First-principles data

At the r2SCAN-L level, Hf$_{2}$PdIr intermetallic in Fm$\bar{3}$m (remark: doubtful) shows an average Fermi velocity of 4.685 10⁵ m/s.